Relaxed structures from a DFT study of interstitial O near the interface of Al2O3 on Al0.25Ga0.75N(0001)

They can include metastable forms and reference structures, such as a clean host or a free molecule. Learned potentials proposed many of the starting structures, and made any amorphous part.

A periodic cell (Al71Ga56H4N75O80), relaxed in HSE06:
286
Lattice="11.4785 0 0 -0.4415 11.47 0 -0.3357 -0.4538 23.5157" pbc="T T T"
N 3.48 0.882 0.016
N 5.566 3.176 0.044
N 2.523 3.997 0.124
N 10.941 4.79 0.127
N 7.831 5.491 0.075
N 0.796 10.084 0.065
N 0.348 1.679 0.207
N 8.713 2.396 0.164
N 4.7 6.286 0.211
N 6.91 8.591 0.195
N 3.935 9.323 0.248
N 6.525 0.161 0.324
N 1.725 7.078 0.289
N 10.028 7.842 0.343
N 9.106 10.921 0.336
Al 5.162 1.455 0.73
Ga 2.175 2.176 0.728
Ga 7.337 3.716 0.694
Ga 10.467 3.001 0.761
Ga 4.311 4.461 0.775
Ga 1.213 5.251 0.811
Ga 9.56 5.996 0.817
Ga 6.528 6.762 0.787
Ga 2.558 10.62 0.76
Ga 10.951 11.335 0.811
Al 8.273 0.716 0.889
Al 3.476 7.572 0.852
Ga 0.346 8.35 0.86
Ga 8.654 9.095 0.909
Al 5.651 9.834 0.862
N 5.16 1.394 2.675
N 2.144 2.17 2.703
N 10.506 2.969 2.712
N 7.386 3.726 2.692
N 4.306 4.49 2.732
N 6.512 6.798 2.741
N 3.389 7.56 2.738
N 5.648 9.89 2.749
N 2.542 10.668 2.722
N 8.231 0.682 2.766
N 1.23 5.302 2.763
N 9.601 6.012 2.769
N 0.383 8.307 2.8
N 8.713 9.091 2.823
N 10.94 11.37 2.754
Al 6.491 0.183 3.34
Al 3.433 0.931 3.338
Ga 5.628 3.193 3.324
Ga 2.54 3.976 3.349
Ga 0.357 1.697 3.357
Ga 8.725 2.476 3.356
Ga 10.94 4.747 3.385
Ga 7.821 5.503 3.362
Ga 4.743 6.284 3.357
Al 1.673 7.045 3.379
Ga 10.058 7.806 3.386
Ga 6.941 8.579 3.408
Ga 3.858 9.367 3.351
Ga 0.801 10.116 3.4
Ga 9.155 10.89 3.396
N 6.514 0.181 5.24
N 3.397 0.9 5.256
N 0.308 1.725 5.315
N 8.777 2.479 5.314
N 5.638 3.216 5.282
N 2.539 3.979 5.3
N 10.922 4.709 5.343
N 7.805 5.546 5.315
N 4.789 6.316 5.314
N 1.66 7.038 5.276
N 10.029 7.839 5.336
N 3.833 9.39 5.301
N 0.82 10.13 5.345
N 9.167 10.841 5.348
N 6.982 8.564 5.358
Ga 8.28 0.683 5.923
Ga 5.169 1.431 5.9
Ga 2.092 2.197 5.947
Al 10.499 2.962 5.947
Ga 7.409 3.736 5.918
Ga 4.314 4.509 5.895
Ga 9.6 6.027 5.925
Al 6.525 6.808 5.912
Ga 3.424 7.585 5.918
Ga 0.342 8.33 5.937
Al 8.729 9.087 5.932
Ga 5.626 9.871 5.914
Al 2.546 10.635 5.925
Ga 11.385 -0.078 5.962
Ga 1.218 5.257 5.952
N 4.268 4.501 7.837
N 6.532 6.812 7.799
N 8.751 9.103 7.828
N 2.565 10.614 7.825
N -0.057 -0.044 7.919
N 8.283 0.712 7.88
N 5.157 1.449 7.851
N 2.058 2.239 7.924
N 10.498 2.913 7.857
N 7.436 3.705 7.869
N 1.251 5.235 7.925
N 9.617 6.015 7.866
N 3.433 7.629 7.87
N 0.347 8.321 7.884
N 5.585 9.881 7.861
Ga 5.627 3.239 8.436
Ga 4.758 6.305 8.417
Ga 6.959 8.623 8.44
Ga 6.501 0.197 8.498
Ga 3.392 0.93 8.509
Al 0.33 1.699 8.539
Al 8.749 2.456 8.457
Al 2.568 3.983 8.487
Ga 10.912 4.726 8.51
Ga 7.84 5.527 8.468
Ga 1.679 7.061 8.509
Ga 10.058 7.798 8.504
Al 3.856 9.386 8.467
Ga 0.807 10.099 8.535
Ga 9.193 10.893 8.493
N 8.779 2.478 10.339
N 4.773 6.285 10.338
N 5.609 3.27 10.372
N 2.65 4.002 10.4
N 7.809 5.541 10.416
N 10.062 7.764 10.45
N 6.938 8.705 10.376
N 3.857 9.427 10.364
N 9.216 10.894 10.438
N 6.465 0.213 10.459
N 3.364 0.904 10.478
N 0.306 1.696 10.488
N 10.885 4.708 10.479
N 1.701 7.049 10.477
N 0.849 10.051 10.499
Ga 7.409 3.72 10.92
Ga 1.239 5.233 10.931
Ga 5.124 1.515 11.019
Al 10.46 2.943 11.039
Al 4.392 4.562 10.976
Ga 6.508 6.874 10.966
Ga 3.5 7.611 10.968
Ga 8.752 9.117 10.987
Al 5.595 9.919 10.989
Ga 8.285 0.697 11.051
Ga 2.083 2.25 11.066
Al 2.551 10.612 11.104
Ga -0.056 -0.165 11.164
Ga 9.543 6.012 11.165
Ga 0.341 8.258 11.152
H 8.324 0.72 12.591
O 4.785 4.742 12.739
O 6.609 7.358 12.736
O 5.336 9.931 12.731
O 4.749 2.006 12.844
O 7.352 3.357 12.755
O 1.142 5.091 12.751
O 3.922 7.498 12.765
O 9.078 8.982 12.81
O 10.405 2.986 12.861
O 2.594 10.795 12.899
O 1.883 2.481 12.985
O 8.983 6.102 12.989
O 0.218 7.905 13.05
O -0.237 10.778 12.974
Al 5.712 3.357 13.628
Al 8.177 7.666 13.551
Al 0.499 3.643 13.654
Al 4.065 6.037 13.745
Al 5.339 8.326 13.7
Al 8.774 2.842 13.753
Al 4.162 10.757 13.836
Al 0.82 6.457 13.945
Al 10.605 9.253 13.895
Al 3.328 2.169 13.971
Al 1.157 11.165 14.187
O -0.4 5.249 14.545
O 8.714 1.272 14.625
O 2.515 6.081 14.597
O 5.571 0.396 14.827
Al 9.306 5.692 14.763
O 6.957 8.574 14.759
O 4.188 3.495 14.853
O 5.104 6.774 14.945
O 4.251 9.323 14.872
O 3.128 0.684 14.974
O 9.49 7.568 14.963
O 0.461 0.784 15.086
O 6.716 2.9 15.09
O 9.034 3.939 15.078
O 0.751 9.666 15.084
O 9.492 10.191 15.101
Al 10.19 0.442 15.267
Al 7.073 1.076 15.44
O 0.835 3.32 15.388
O 7.532 5.829 15.594
O 0.508 7.183 15.786
Al 8.023 9.54 15.832
Al 6.532 7.245 16.018
Al 7.503 4.118 16.208
Al -0.194 4.626 16.247
Al 2.634 6.356 16.314
Al 4.542 0.747 16.356
O 7.3 11.009 16.416
Al 0.576 1.905 16.56
Al 4.386 3.808 16.595
Al 4.075 9.057 16.571
O 0.896 6.086 16.661
Al 0.95 8.904 16.656
O 10.323 1.305 16.78
O 9.859 5.702 16.821
O 2.633 8.055 16.771
Al 9.631 7.478 16.869
O 6.18 1.335 17.04
O 7.981 8.177 16.983
O 3.827 2.233 17.147
O 5.34 7.954 17.238
O 5.942 4.376 17.258
O 3.284 5.063 17.287
O 10.741 8.8 17.311
O 3.984 10.671 17.319
O -0.163 3.423 17.566
O 8.531 3.727 17.675
Al 7.182 0.28 17.937
O 1.53 1.311 18
Al 9.621 2.385 17.966
O 1.527 9.728 18.293
Al 9.094 5.259 18.58
O 8.5 1.109 18.655
Al 3.249 2.21 18.819
O 9.705 7.073 18.871
Al 5.065 7.587 18.955
Al 10.284 9.241 18.968
Al 1.538 -0.143 19.052
Al 5.88 4.538 19.077
O 5.918 10.707 19.103
O 2.103 3.584 19.223
O 8.688 10.028 19.243
Al 4.103 10.565 19.234
O -0.629 10.94 19.186
Al 2.918 5.212 19.25
O 4.633 5.921 19.293
O 1.631 6.543 19.285
O 3.74 8.734 19.281
Al 0.28 3.365 19.358
O 3.393 0.497 19.47
O 10.56 2.069 19.488
O 4.771 3.186 19.542
O 10.647 4.835 19.523
Al 1.926 8.358 19.489
Al 9.851 0.399 19.583
O 7.523 5.109 19.587
Al -0.222 6.578 19.739
Al 7.114 9.599 19.741
O 6.488 8.013 19.824
O 0.092 8.421 19.962
O 1.591 -0.39 21.002
O 6.703 1.999 21.23
O 0.54 3.523 21.234
O 3.023 5.047 21.172
O 3.98 10.52 21.202
O 9.284 0.529 21.303
O 2.036 8.546 21.324
O 3.387 2.189 21.426
Al 5.21 2.844 21.425
O 5.774 4.675 21.418
Al 3.166 0.357 21.547
O 8.922 3.76 21.488
Al 7.576 5.039 21.522
O 10.794 6.283 21.486
O 7.228 9.669 21.51
O 8.001 6.837 21.619
O 4.812 7.546 21.602
O 10.012 9.19 21.642
Al 0.47 9.495 21.627
Al 10.579 4.455 21.728
Al 8.317 2.035 21.786
Al 2.233 3.55 21.757
Al 6.61 7.988 21.768
Al 4.453 5.806 21.862
Al 3.651 8.905 21.893
Al 9.605 7.459 22.036
Al 8.74 10.392 22.033
H 0.003 1.206 22.704
H 6.218 -0.314 22.816
H 1.36 6.65 22.786

A periodic cell (Al71Ga56H4N75O80, charge -1, net moment 1 μB), relaxed in HSE06:
286
Lattice="11.4785 0 0 -0.4415 11.47 0 -0.3357 -0.4538 23.5157" pbc="T T T"
N 3.485 0.883 0.028
N 5.571 3.177 0.058
N 2.524 3.992 0.125
N 10.944 4.792 0.114
N 7.837 5.493 0.081
N 0.796 10.09 0.07
N 0.35 1.681 0.206
N 8.716 2.397 0.165
N 4.707 6.288 0.208
N 6.918 8.593 0.194
N 3.943 9.33 0.249
N 6.529 0.165 0.325
N 1.731 7.08 0.282
N 10.037 7.842 0.326
N 9.106 10.921 0.332
Al 5.165 1.458 0.733
Ga 2.178 2.175 0.728
Ga 7.341 3.717 0.693
Ga 10.47 3.006 0.751
Ga 4.312 4.464 0.766
Ga 1.216 5.252 0.797
Ga 9.569 5.999 0.804
Ga 6.532 6.764 0.78
Al 3.484 7.576 0.84
Ga 0.35 8.352 0.85
Ga 2.562 10.621 0.757
Ga 10.95 11.338 0.805
Al 8.276 0.718 0.885
Ga 8.663 9.091 0.897
Al 5.658 9.836 0.858
N 5.163 1.396 2.681
N 2.145 2.171 2.705
N 10.508 2.971 2.707
N 7.391 3.727 2.695
N 4.308 4.493 2.729
N 6.515 6.802 2.738
N 3.393 7.565 2.731
N 5.653 9.896 2.747
N 2.545 10.673 2.723
N 8.234 0.686 2.764
N 1.233 5.305 2.755
N 9.606 6.016 2.763
N 0.386 8.311 2.793
N 8.719 9.094 2.816
N 10.941 11.375 2.752
Al 6.495 0.187 3.341
Al 3.435 0.935 3.339
Ga 5.631 3.197 3.322
Ga 2.542 3.978 3.343
Ga 4.745 6.286 3.348
Ga 3.861 9.371 3.343
Ga 0.358 1.702 3.357
Ga 8.729 2.478 3.357
Ga 10.944 4.748 3.375
Ga 7.825 5.506 3.354
Al 1.676 7.048 3.368
Ga 10.062 7.809 3.378
Ga 6.945 8.583 3.401
Ga 0.803 10.121 3.395
Ga 9.157 10.894 3.39
N 6.519 0.187 5.244
N 3.4 0.908 5.258
N 0.309 1.73 5.316
N 8.782 2.482 5.319
N 5.64 3.221 5.282
N 2.541 3.981 5.294
N 10.924 4.709 5.332
N 7.807 5.549 5.307
N 4.791 6.319 5.305
N 1.662 7.043 5.266
N 10.029 7.844 5.33
N 3.836 9.398 5.294
N 0.822 10.139 5.341
N 9.169 10.849 5.343
N 6.981 8.57 5.352
Ga 8.283 0.687 5.933
Ga 5.172 1.437 5.905
Ga 7.412 3.739 5.918
Ga 4.314 4.513 5.892
Ga 1.219 5.259 5.941
Ga 9.603 6.027 5.911
Al 6.527 6.811 5.903
Ga 3.428 7.592 5.904
Ga 0.345 8.337 5.928
Al 8.728 9.097 5.921
Ga 5.627 9.878 5.913
Al 2.549 10.643 5.923
Ga 11.384 -0.07 5.963
Ga 2.092 2.203 5.954
Al 10.503 2.966 5.954
N 4.266 4.506 7.833
N 9.621 6.011 7.847
N 6.535 6.815 7.789
N 3.438 7.64 7.848
N 8.744 9.12 7.812
N 2.57 10.627 7.824
N -0.06 -0.034 7.919
N 8.287 0.716 7.896
N 5.161 1.459 7.856
N 2.055 2.245 7.934
N 10.504 2.917 7.867
N 7.439 3.708 7.869
N 1.25 5.237 7.905
N 0.347 8.332 7.872
N 5.582 9.891 7.861
Ga 5.628 3.25 8.444
Ga 4.755 6.313 8.407
Ga 6.958 8.628 8.428
Ga 6.499 0.206 8.513
Ga 3.396 0.943 8.521
Al 8.754 2.463 8.469
Al 2.563 3.994 8.494
Ga 10.92 4.735 8.519
Ga 7.846 5.532 8.463
Ga 1.686 7.06 8.479
Ga 10.043 7.801 8.467
Al 3.853 9.39 8.469
Ga 0.81 10.116 8.527
Ga 9.2 10.896 8.513
Al 0.329 1.699 8.564
N 4.765 6.298 10.322
N 8.788 2.487 10.351
N 5.61 3.291 10.376
N 2.641 4.022 10.402
N 7.819 5.549 10.405
N 1.707 7.051 10.421
N 10.03 7.769 10.389
N 6.931 8.704 10.357
N 3.85 9.428 10.366
N 6.46 0.219 10.479
N 3.368 0.927 10.489
N 0.304 1.684 10.523
N 10.896 4.722 10.487
N 0.86 10.071 10.486
N 9.229 10.888 10.467
Ga 7.415 3.736 10.923
Ga 6.501 6.868 10.939
Ga 5.123 1.543 11.049
Al 4.382 4.584 10.986
Ga 1.24 5.264 10.967
Ga 3.485 7.604 10.982
Ga 0.327 8.261 11.031
Ga 8.738 9.102 10.986
Al 5.594 9.908 10.982
Ga 8.291 0.702 11.058
Ga 2.078 2.275 11.084
Al 10.472 2.959 11.063
Al 2.562 10.63 11.113
Ga -0.04 -0.202 11.238
Ga 9.551 6.031 11.18
H 8.333 0.734 12.596
O 4.742 4.784 12.737
O 6.568 7.312 12.707
O 5.342 9.852 12.716
O 7.36 3.39 12.757
O 1.171 5.187 12.794
O 3.822 7.441 12.792
O 0.098 7.825 12.806
O 9.013 8.929 12.807
O 4.751 2.097 12.856
O 10.419 3.056 12.878
O 2.642 10.854 12.905
O 1.88 2.573 12.984
O 8.974 6.075 12.996
O -0.149 10.637 13.062
Al 8.11 7.606 13.55
Al 5.723 3.44 13.629
Al 0.5 3.76 13.701
Al 5.298 8.233 13.698
Al 8.786 2.858 13.753
Al 3.939 5.992 13.844
Al 4.199 10.678 13.817
Al 10.547 9.019 13.901
Al 3.331 2.31 13.972
Al 0.805 6.642 13.965
Al 1.665 -0.186 14.203
O 8.707 1.268 14.603
O -0.368 5.407 14.641
O 6.94 8.536 14.746
O 5.544 0.364 14.789
Al 9.302 5.695 14.808
O 2.405 6.157 14.754
O 4.173 3.66 14.855
O 5.103 6.746 14.903
O 4.245 9.262 14.859
O 0.42 0.837 15.022
O 3.102 0.889 14.988
O 9.432 7.56 14.97
O 6.69 2.898 15.086
O 9.032 3.941 15.075
O 0.411 8.205 15.108
O 9.542 10.137 15.101
Al 10.177 0.406 15.249
Al 7.05 1.058 15.401
O 0.827 3.383 15.415
O 1.473 10.076 15.471
O 7.484 5.812 15.551
Al 8.038 9.492 15.801
Al 6.486 7.224 16.011
Al 7.499 4.114 16.206
Al 4.502 0.755 16.322
Al -0.147 4.726 16.36
O 7.314 10.983 16.359
Al 0.546 1.925 16.534
Al 2.333 6.281 16.515
Al 3.963 9.012 16.547
Al 4.378 3.867 16.616
Al 0.966 8.957 16.718
O 10.317 1.239 16.779
O 9.727 5.686 16.825
O 2.546 7.993 16.889
O 6.167 1.293 16.999
Al 9.606 7.464 16.952
O 7.955 8.168 16.996
O 3.854 2.27 17.143
O 0.752 6.009 17.064
O 5.286 7.941 17.22
O 5.948 4.399 17.271
O 10.752 8.786 17.339
O 3.95 10.657 17.287
O 3.292 5.071 17.365
O -0.236 3.371 17.563
O 8.496 3.68 17.684
Al 7.179 0.239 17.885
Al 9.614 2.352 17.945
O 1.52 1.324 17.987
O 1.54 9.748 18.387
O 8.483 1.068 18.632
Al 9.079 5.221 18.578
Al 3.242 2.217 18.794
O 9.706 7.051 18.879
Al 5.056 7.582 18.938
Al 10.304 9.241 18.997
Al 1.535 -0.118 19.07
Al 5.881 4.541 19.085
O 5.91 10.684 19.065
Al 4.084 10.563 19.193
O -0.629 10.941 19.211
Al 0.265 3.331 19.343
O 2.092 3.564 19.251
Al 2.926 5.196 19.276
O 4.651 5.922 19.35
O 3.754 8.736 19.318
O 8.693 10.008 19.257
O 1.697 6.544 19.434
O 3.392 0.513 19.464
O 10.529 2.047 19.496
O 10.637 4.803 19.534
Al 1.943 8.353 19.523
Al 9.831 0.383 19.578
O 4.769 3.191 19.552
O 7.526 5.097 19.599
Al -0.181 6.546 19.685
Al 7.105 9.588 19.724
O 6.484 8.001 19.815
O 0.095 8.401 19.977
O 1.584 -0.356 21.026
O 6.696 1.99 21.241
O 0.532 3.489 21.239
O 3.046 5.008 21.198
O 3.99 10.54 21.203
O 9.267 0.522 21.303
O 3.402 2.181 21.449
Al 5.207 2.845 21.418
O 5.788 4.666 21.439
O 2.039 8.586 21.354
Al 3.176 0.361 21.548
O 8.918 3.753 21.495
Al 7.582 5.036 21.523
O 10.804 6.271 21.463
O 7.218 9.666 21.5
O 8.008 6.835 21.619
O 4.82 7.551 21.622
O 10.013 9.194 21.642
Al 0.473 9.512 21.627
Al 10.582 4.451 21.696
Al 8.314 2.031 21.783
Al 2.229 3.528 21.75
Al 4.465 5.805 21.848
Al 6.614 7.983 21.757
Al 3.667 8.923 21.884
Al 9.625 7.451 22.009
Al 8.73 10.385 22.025
H 0.013 1.209 22.702
H 6.216 -0.305 22.816
H 1.363 6.653 22.778

A periodic cell (Al71Ga56H4N75O80, charge -2), relaxed in HSE06:
286
Lattice="11.4785 0 0 -0.4415 11.47 0 -0.3357 -0.4538 23.5157" pbc="T T T"
N 3.477 0.882 0.031
N 5.558 3.184 0.073
N 10.948 4.787 0.099
N 7.833 5.491 0.081
N 0.788 10.093 0.076
N 0.343 1.672 0.216
N 8.717 2.401 0.179
N 2.507 3.963 0.187
N 4.726 6.3 0.245
N 6.911 8.594 0.195
N 3.935 9.33 0.248
N 6.521 0.168 0.329
N 1.73 7.077 0.296
N 10.027 7.839 0.344
N 9.086 10.921 0.341
Al 5.155 1.463 0.732
Ga 2.169 2.159 0.748
Ga 10.473 3.01 0.749
Ga 7.332 3.72 0.688
Ga 4.301 4.477 0.769
Ga 1.212 5.248 0.804
Ga 9.568 5.988 0.794
Ga 6.533 6.763 0.784
Al 3.487 7.573 0.846
Ga 0.35 8.348 0.843
Ga 2.557 10.619 0.752
Ga 10.935 11.332 0.804
Al 8.267 0.723 0.889
Ga 8.652 9.09 0.901
Al 5.65 9.835 0.853
N 5.16 1.395 2.686
N 2.142 2.162 2.727
N 10.51 2.972 2.711
N 7.389 3.729 2.699
N 4.307 4.495 2.744
N 3.392 7.566 2.742
N 5.651 9.894 2.748
N 2.544 10.67 2.726
N 8.23 0.686 2.77
N 1.23 5.306 2.768
N 9.607 6.011 2.762
N 6.522 6.803 2.751
N 0.387 8.309 2.794
N 8.717 9.092 2.823
N 10.936 11.372 2.755
Al 6.492 0.186 3.338
Al 3.434 0.929 3.343
Ga 8.728 2.481 3.35
Ga 5.629 3.199 3.32
Ga 2.541 3.978 3.341
Ga 4.748 6.288 3.349
Ga 3.86 9.37 3.344
Ga 0.355 1.697 3.358
Ga 10.944 4.75 3.38
Ga 7.828 5.506 3.355
Al 1.677 7.048 3.371
Ga 10.063 7.805 3.372
Ga 6.945 8.582 3.404
Ga 0.801 10.117 3.392
Ga 9.154 10.892 3.39
N 6.52 0.184 5.242
N 3.403 0.903 5.262
N 0.311 1.728 5.317
N 8.783 2.482 5.312
N 5.644 3.22 5.285
N 2.543 3.984 5.299
N 10.927 4.712 5.341
N 7.813 5.549 5.312
N 4.796 6.322 5.314
N 1.667 7.043 5.273
N 10.036 7.843 5.328
N 3.84 9.395 5.299
N 0.825 10.134 5.342
N 9.172 10.845 5.346
N 6.988 8.569 5.357
Ga 8.286 0.688 5.922
Ga 5.175 1.436 5.9
Ga 2.096 2.204 5.946
Al 10.504 2.966 5.945
Ga 7.416 3.74 5.916
Ga 4.318 4.515 5.891
Ga 1.224 5.262 5.949
Ga 9.606 6.031 5.919
Al 6.533 6.811 5.908
Ga 3.431 7.59 5.914
Ga 0.348 8.333 5.933
Al 8.736 9.09 5.925
Ga 5.632 9.874 5.913
Al 2.552 10.638 5.923
Ga 11.39 -0.074 5.961
N 5.165 1.455 7.849
N 10.504 2.917 7.85
N 4.275 4.509 7.834
N 6.547 6.815 7.795
N 8.762 9.107 7.818
N 2.577 10.621 7.821
N -0.049 -0.035 7.916
N 8.29 0.716 7.88
N 2.065 2.25 7.922
N 7.447 3.71 7.867
N 1.259 5.242 7.918
N 9.627 6.02 7.856
N 3.444 7.637 7.865
N 0.356 8.326 7.879
N 5.594 9.886 7.859
Ga 5.636 3.246 8.434
Ga 4.771 6.313 8.416
Ga 6.973 8.627 8.438
Ga 6.507 0.203 8.501
Ga 3.397 0.939 8.51
Al 0.337 1.71 8.54
Al 8.76 2.46 8.461
Al 2.575 3.995 8.494
Ga 10.919 4.73 8.509
Ga 7.855 5.532 8.474
Ga 1.691 7.066 8.511
Ga 10.065 7.799 8.504
Al 3.865 9.392 8.472
Ga 0.819 10.105 8.531
Ga 9.202 10.893 8.493
N 8.794 2.479 10.34
N 4.796 6.296 10.33
N 5.62 3.279 10.362
N 2.661 4.022 10.405
N 7.834 5.542 10.419
N 10.072 7.762 10.44
N 6.957 8.713 10.367
N 3.87 9.436 10.367
N 9.228 10.892 10.432
N 6.47 0.218 10.457
N 3.365 0.921 10.471
N 0.315 1.714 10.48
N 10.892 4.708 10.459
N 1.718 7.058 10.469
N 0.866 10.066 10.483
Ga 7.42 3.722 10.92
Ga 1.238 5.247 10.949
Ga 5.127 1.526 11.022
Al 4.41 4.577 10.982
Ga 6.535 6.877 10.972
Ga 3.518 7.614 10.983
Ga 8.77 9.113 11.009
Al 5.614 9.918 10.989
Ga -0.041 -0.145 11.146
Ga 8.297 0.697 11.051
Ga 2.088 2.273 11.08
Al 10.473 2.957 11.061
Ga 0.352 8.272 11.138
Al 2.565 10.628 11.11
Ga 9.57 6.008 11.194
H 8.333 0.689 12.587
O 7.353 3.341 12.743
O 4.821 4.763 12.725
O 1.014 5.134 12.74
O 6.71 7.368 12.72
O 5.388 9.909 12.73
O 4.743 2.025 12.822
O 3.984 7.491 12.758
O 9.137 8.976 12.819
O 10.4 3.002 12.876
O -0.204 10.841 12.938
O 2.64 10.831 12.898
O 1.882 2.522 12.979
O 9.072 6.073 13.023
O 0.235 7.967 12.999
Al 5.718 3.361 13.621
Al 8.267 7.642 13.586
Al 0.482 3.698 13.736
Al 5.415 8.288 13.709
Al 8.768 2.845 13.76
Al 4.087 6.035 13.783
Al 4.201 10.705 13.825
Al 10.694 9.313 13.884
Al 3.323 2.209 13.968
Al 0.795 6.529 13.983
Al 1.6 -0.191 14.187
O 2.516 6.014 14.523
O 8.688 1.261 14.606
O -0.329 5.212 14.668
O 5.53 0.4 14.813
O 4.223 3.509 14.805
O 7.016 8.568 14.764
Al 9.38 5.655 14.864
O 5.218 6.784 14.874
O 4.283 9.292 14.87
O 3.071 0.765 14.997
O 0.393 0.858 15.027
O 9.51 7.522 15.005
O 6.708 2.889 15.087
O 9.001 3.924 15.081
O 0.754 9.804 15.061
O 9.514 10.185 15.082
Al 10.157 0.441 15.262
Al 7.047 1.065 15.432
O 0.917 3.305 15.442
O 0.713 7.299 15.601
O 7.57 5.824 15.686
Al 8.062 9.531 15.842
Al 6.558 7.245 16.041
Al 7.504 4.099 16.237
Al 2.233 6.414 16.224
Al 4.505 0.772 16.359
Al -0.017 4.659 16.418
O 7.305 11.001 16.396
Al 4.416 3.872 16.53
Al 0.947 8.83 16.52
Al 0.547 1.891 16.56
Al 4.068 9.028 16.574
O 10.294 1.215 16.808
O 9.926 5.674 16.845
O 2.633 8.063 16.842
Al 9.658 7.447 16.905
O 6.166 1.309 17.029
O 3.477 5.264 17.012
O 8.017 8.195 17.014
O 3.843 2.301 17.143
O 5.36 7.963 17.243
O 5.967 4.333 17.278
O 10.777 8.774 17.299
O 3.97 10.673 17.298
O 1.171 5.514 17.355
O -0.254 3.312 17.58
O 8.536 3.705 17.695
Al 7.174 0.258 17.924
O 1.511 1.32 17.99
Al 9.622 2.355 17.971
O 1.529 9.767 18.339
Al 9.105 5.225 18.594
Al 2.574 5.313 18.616
O 8.473 1.091 18.67
Al 3.329 2.272 18.844
O 9.715 7.029 18.874
Al 5.002 7.53 18.941
Al 10.327 9.288 18.93
Al 1.539 -0.112 19.046
Al 5.811 4.558 19.083
O 5.918 10.671 19.08
O 2.133 3.632 19.152
Al 4.091 10.567 19.212
O -0.636 10.973 19.189
Al 0.301 3.313 19.344
O 4.506 5.876 19.259
O 3.747 8.749 19.319
O 8.698 10.001 19.251
O 1.632 6.644 19.444
O 3.406 0.529 19.465
O 10.527 2.054 19.53
Al 1.916 8.419 19.507
Al 9.828 0.393 19.599
O 4.844 3.113 19.573
O 10.66 4.797 19.575
O 7.5 5.102 19.588
Al -0.201 6.59 19.743
Al 7.11 9.536 19.695
O 6.447 7.963 19.813
O 0.049 8.467 19.995
O 1.569 -0.336 21.019
O 0.553 3.454 21.23
O 3.982 10.549 21.211
O 9.257 0.517 21.32
O 6.689 1.984 21.302
O 2.015 8.627 21.349
O 3.38 2.196 21.444
Al 5.2 2.856 21.418
O 5.759 4.689 21.425
O 2.944 5.058 21.439
Al 3.162 0.375 21.536
O 8.91 3.756 21.492
Al 7.562 5.036 21.496
O 10.789 6.286 21.489
O 7.207 9.643 21.478
O 7.995 6.833 21.623
O 4.796 7.548 21.625
Al 0.446 9.532 21.621
Al 10.592 4.442 21.655
Al 6.588 7.969 21.749
O 9.991 9.2 21.693
Al 8.315 2.036 21.794
Al 2.227 3.557 21.808
Al 4.403 5.803 21.855
Al 3.648 8.923 21.874
Al 9.602 7.46 22.029
Al 8.7 10.378 22.031
H 0.018 1.206 22.712
H 6.206 -0.296 22.82
H 1.395 6.617 22.791
